First-principles data

| formula | system | functional | remark | result |
|---|---|---|---|---|
| near-interface In-O bond (regular, non-defective) in the Al2O3/In0.5Ga0.5As(001) stack with the cation-terminated substrate | 0.5 Å into the amorphous Al2O3 from interface 1, the upper cation-terminated (001) face of In0.5Ga0.5As against Al2O3, total charge 0, reaction: In-O + H2O → In-OH + H-O | HISS + transition-state theory with a kT/h prefactor | one path at one site in one model; not checked against measurements | log10 of the zero-point-corrected forward rate per second (at 125 °C) 7.0; log10 of the zero-point-corrected forward rate per second (at 400 °C) 9.7 |
| threefold-coordinated In atom (two P neighbors, one O neighbor, one dangling bond) near the Al2O3/In-terminated InP(001) interface | 0.5 Å into the InP from interface 1, the upper cation-terminated (001) face of InP against Al2O3, total charge 0, reaction: In-H → bare In + H on a nearby anion | r2SCAN + transition-state theory with a kT/h prefactor | one path at one site in one model; not checked against measurements | log10 of the zero-point-corrected forward rate per second (at 125 °C) 1.5; log10 of the zero-point-corrected forward rate per second (at 400 °C) 6.4; log10 of the zero-point-corrected reverse rate per second (at 125 °C) 10.3; log10 of the zero-point-corrected reverse rate per second (at 400 °C) 11.6 |
| V_O near the interface of orthorhombic HfO2 with its (100) face on amorphous SiO2 | 0.3 Å into the orthorhombic HfO2 from interface 2, total charge +1, reaction: H in the O vacancy → the vacancy + H on a nearby anion | r2SCAN + transition-state theory with a kT/h prefactor | one path at one site in one model; not checked against measurements | log10 of the zero-point-corrected forward rate per second (at 125 °C) -14.7; log10 of the zero-point-corrected forward rate per second (at 400 °C) -3.2; log10 of the zero-point-corrected reverse rate per second (at 125 °C) 0.3; log10 of the zero-point-corrected reverse rate per second (at 400 °C) 5.7 |
| a regular C-C bond near the interface of SiO2 on the polar faces of 4H-SiC (model 4) | 1.1 Å into the 4H-SiC from interface 1, the Si face, (0001), of 4H-SiC against SiO2, total charge 0, reaction: C-C + H2O → C-OH + H-C | r2SCAN+rVV10 + transition-state theory with a kT/h prefactor | one path at one site in one model; not checked against measurements | log10 of the zero-point-corrected forward rate per second (at 125 °C) -27.1; log10 of the zero-point-corrected forward rate per second (at 400 °C) -10.5; log10 of the zero-point-corrected reverse rate per second (at 125 °C) -11.6; log10 of the zero-point-corrected reverse rate per second (at 400 °C) -1.4 |
| SiO2 on Si0.75Ge0.25(001) strained to Si | Si dangling bond (backed by two Si and one Ge, a centre of the Pb family) near the interface, 0.9 Å into the Si0.75Ge0.25 from interface 1, total charge 0, reaction: Si-H + H2S → Si-SH + H2 | HSE06 + transition-state theory with a kT/h prefactor | one path at one site in one model; the reactants have a lower arrangement; not checked against measurements | log10 of the zero-point-corrected forward rate per second (at 125 °C) -1.3; log10 of the zero-point-corrected forward rate per second (at 400 °C) 4.7 |
| silicon dangling bond back-bonded to three silicon atoms near the interface of HfSiO4 with Si(001) | 0.5 Å into the Si from interface 2, the lower (001) face of Si against HfSiO4, total charge 0, reaction: Si-H + H2O → Si-OH + H2 | HSE06 + transition-state theory with a kT/h prefactor | one path at one site in one model; an end point may not be fully relaxed; not checked against measurements | log10 of the zero-point-corrected forward rate per second (at 125 °C) -1.2; log10 of the zero-point-corrected forward rate per second (at 400 °C) 4.8; log10 of the zero-point-corrected reverse rate per second (at 125 °C) -8.4; log10 of the zero-point-corrected reverse rate per second (at 400 °C) 0.5 |
| Ga dangling bond back-bonded to three N atoms near the interface of SiO2 on the polar faces of Al0.25Ga0.75N | 0.6 Å into the Al0.25Ga0.75N from interface 1, the metal face, (0001), of Al0.25Ga0.75N against SiO2, total charge 0, reaction: among the atoms of Ga-H + H′2, a step that breaks Ga-H and H-H and forms Ga-O and H-H | r2SCAN + transition-state theory with a kT/h prefactor | one path at one site in one model; a more direct path may be much lower; the H2 is bound to the site; not checked against measurements | log10 of the zero-point-corrected forward rate per second (at 125 °C) 6.1; log10 of the zero-point-corrected forward rate per second (at 400 °C) 9.1 |
| germanium dangling bond back-bonded to three germanium atoms near the interface of GeO2 with Ge(001) | 1.5 Å into the Ge from interface 2, total charge 0, reaction: Ge• + NH3 → Ge-NH2 + H | HSE06 + transition-state theory with a kT/h prefactor | one path at one site in one model; the bonds that change differ from those named; the released atom ends up bonded, not free; an end point may not be fully relaxed; may include a change elsewhere in the stack; not checked against measurements | log10 of the zero-point-corrected forward rate per second (at 125 °C) -2.7; log10 of the zero-point-corrected forward rate per second (at 400 °C) 3.9; log10 of the zero-point-corrected reverse rate per second (at 125 °C) -0.4; log10 of the zero-point-corrected reverse rate per second (at 400 °C) 5.3 |
| ordinary Si-Si bond near the interface between SiO2 and Si(001) (model 3) | 1.6 Å into the Si from interface 1, total charge 0, reaction: Si-Si + NH3 → Si-NH2 + H-Si | HSE06 + transition-state theory with a kT/h prefactor | one path at one site in one model; not checked against measurements | log10 of the zero-point-corrected forward rate per second (at 125 °C) -20.3; log10 of the zero-point-corrected forward rate per second (at 400 °C) -6.5; log10 of the zero-point-corrected reverse rate per second (at 125 °C) -7.6; log10 of the zero-point-corrected reverse rate per second (at 400 °C) 1.0 |
| Si₂Ge≡Si• defect at the SiO2/Si0.5Ge0.5(001) interface, Si0.5Ge0.5 pseudomorphic to Si | 0.8 Å into the Si0.5Ge0.5 from interface 2, total charge 0, reaction: Si-H + H′2 → Si-H′ + HH′ | HSE06 + transition-state theory with a kT/h prefactor | one path at one site in one model; this method missed its lab check | log10 of the zero-point-corrected forward rate per second (at 125 °C) -16.7; log10 of the zero-point-corrected forward rate per second (at 400 °C) -4.4; log10 of the zero-point-corrected reverse rate per second (at 125 °C) -11.7; log10 of the zero-point-corrected reverse rate per second (at 400 °C) -1.4 |
| an O vacancy near the interface of amorphous SiO2 on monolayer MoS2 | 8.0 Å into the amorphous SiO2 from interface 1, total charge 0, reaction: Si-Si + H2O → Si-OH + H-Si | RPBE + transition-state theory with a kT/h prefactor | one path at one site in one model; may include a change elsewhere in the stack; not checked against measurements | log10 of the zero-point-corrected forward rate per second (at 125 °C) 7.6; log10 of the zero-point-corrected forward rate per second (at 400 °C) 10.0; log10 of the zero-point-corrected reverse rate per second (at 125 °C) -23.1; log10 of the zero-point-corrected reverse rate per second (at 400 °C) -8.1 |
| Ge dangling bond, two Ge and one Si backbonds, near the SiO2/Si0.25Ge0.75(001) interface with relaxed Si0.25Ge0.75 | 0.5 Å into the Si0.25Ge0.75 from interface 2, total charge 0, reaction: Ge-H + HF → Ge-F + H2 | RPBE + transition-state theory with a kT/h prefactor | one path at one site in one model; not checked against measurements | log10 of the zero-point-corrected forward rate per second (at 125 °C) -4.3; log10 of the zero-point-corrected forward rate per second (at 400 °C) 2.9 |
| V_N near the SiO2/GaN(1-100) interface | 6.2 Å into the GaN from interface 1, total charge +2, reaction: H in the N vacancy → the vacancy + H on a nearby anion | HSE06 + transition-state theory with a kT/h prefactor | one path at one site in one model; a higher saddle may be missing; not checked against measurements | log10 of the zero-point-corrected forward rate per second (at 125 °C) -15.5; log10 of the zero-point-corrected forward rate per second (at 400 °C) -3.7; log10 of the zero-point-corrected reverse rate per second (at 125 °C) 1.2; log10 of the zero-point-corrected reverse rate per second (at 400 °C) 6.2 |
| regular Si-N bond near the Si4O5N2/Si(001) interface | 0.9 Å into the Si from interface 1, total charge 0, reaction: Si-N + H2 → Si-H + H-N | r2SCAN+rVV10 + transition-state theory with a kT/h prefactor | one path at one site in one model; not checked against measurements | log10 of the zero-point-corrected forward rate per second (at 125 °C) -4.4; log10 of the zero-point-corrected forward rate per second (at 400 °C) 2.9; log10 of the zero-point-corrected reverse rate per second (at 125 °C) -12.9; log10 of the zero-point-corrected reverse rate per second (at 400 °C) -2.1 |